Calculated properties

Crystal & Symmetry & System & Method & Remark & Surface energy [J/m2] & experimental value \\
\hline
Ni$_2$Al$_5$(11$\bar{2}$0) surface & R$\bar{3}$m & 5.6 Å thick film & EAM (force field) & - & 1.37 & - \\
GaB$_2$N$_3$(100) surface & Imm2 & 8.2 Å thick film & r²SCAN & - & 1.63 & - \\
CoNiGeSi(001) surface & P2$_1$ & 13.8 Å thick film & GGA-PBE & - & 0.95 & - \\
bcc elemental iron(001) surface & Im$\bar{3}$m & 17.0 Å thick film & MACE-MPA-0 (machine-learned potential) & - & 2.50 & Fe (δ, Im-3m): mean surface energy 2.22 J/m² (high temperature, printed temperature unit doubtful) \\
CoNiB$_2$(010) surface & Amm2 & 8.8 Å thick film & GGA-PBE & - & 2.70 & - \\
rutile tin(IV) oxide(100) surface & - & 9.6 Å thick film & GGA-PBE & - & 1.08 & - \\
NiH & Fm-3m & (001) surface, 7.3 Å film & GGA-PBEsol & - & 1.55 & - \\
MgO & Fm-3m & (001) surface, 12.7 Å film & LDA & - & 1.17 & surface energy 1.2 J/m² ((001) face, extrapolated to 0 K, cleavage or contact angle) \\
CuAl3 & P4/mmm & (110) surface, 3.9 Å film & GGA-PBEsol & - & 1.34 & - \\
YVRu$_2$(110) surface & P4/mmm & 8.7 Å thick film & SevenNet-0 (machine-learned potential) & - & 1.28 & - \\
Cu$_2$TlSe$_2$(100) surface & I4/mmm & 5.7 Å thick film & GGA-PBE & doubtful: it includes the strain energy of another functional's geometry & 0.36 & - \\
NbMo5 & P2/m & (100) surface, 5.5 Å film & r²SCAN & - & 3.32 & - \\
K4ZnPAs & R3m & (11-20) surface, 14.1 Å film & GGA-PBEsol & - & 0.32 & - \\
TaN & P-62m & (10-10) surface, 12.0 Å film & GGA-PBE & doubtful: it includes the strain energy of another functional's geometry & 2.88 & - \\
B1 lead monotelluride(110) surface & - & 9.1 Å thick film & GGA-PBEsol & - & 0.32 & - \\
Sr$_3$P$_4$(010) surface & Fdd2 & 12.9 Å thick film & optB88-vdW & doubtful: it includes the strain energy of another functional's geometry & 0.72 & - \\